formula  symmetry  functional  atomic volume [Å³ per atom]
Zr2CdN  Cmcm  hybrid DFT (HSE06)  17